Calculated properties

With SevenNet-0 (machine-learned potential), we obtain for Mo substituting for Hf in HfZrCN (P3m1) (1 in 9) an energy of substitution of 2.43 eV.